Simulation summary

At the r2SCAN+rVV10 level, the band of the Si-O stretch of O bonded to Hf and Si (mixed with the Hf-O stretch of O bonded to Hf and Si; one mode per cell) at the reacting site after the step O-H* + HfCl4 → O-HfCl3* + HCl on OH-terminated α-cristobalite SiO2(101) with 4.9 single Si-OH groups per nm² (lateral cell size 1.6 nm²) (remark: the product may have lower forms) shows a mean length of the bonds involved in the stretch of 1.620 angstrom, a longitudinal interatomic force constant (Cartesian IFC) of the bond of 23.5 eV/Å² and a fraction of the band's vibrational character from the assigned motion of 53 %.

According to GGA-PBEsol, the band of the Si-H stretch of SiH bonded to Ge and two Si (one mode per cell) at the reacting site after the step SiH2* → SiH* + H* (bridging neighbouring atoms of two dimers in one row (Si and Ge)) on otherwise clean Si(001)-(2×1) surface (lateral cell size 2.4 nm²) (remark: the product may have lower forms) has a mean length of the bonds involved in the stretch of 1.526 angstrom.

At the r2SCAN+rVV10 level, the band of the N-H stretch of NH bonded to two Si (9 modes per cell) on β-Si3N4(0001) with 6.0 F and 6.0 NH per nm² (lateral cell size 1.5 nm²) shows a mean length of the bonds involved in the stretch of 1.014 angstrom and a longitudinal interatomic force constant (Cartesian IFC) of the bond of 41.4 eV/Å².

According to GGA-PBEsol, the band of the O-H stretch of OH bonded to two Al (the lower in wavenumber of 2 such; one mode per cell) at the reacting site before the step O-H* + SiH2Cl2 → O-SiH2Cl* + HCl on hydroxyl-terminated α-Al2O3(0001) (15.3 μ-OH/nm²) (lateral cell size 1.4 nm²) has a mean length of the bonds involved in the stretch of 0.973 angstrom.